First-principles data

When tetragonal Cs₂CdGeTe₄ (100) (space group I4̄2m) (18.0 Å film) is calculated with DFT (r2SCAN), the calculated electronic band gap is 1.3 eV.

When tetragonal VPd₃Cu₂ (101) (space group P4/mmm) (13.2 Å film) is calculated with hybrid DFT (HSE06), the calculated electronic band gap is 0.0 eV.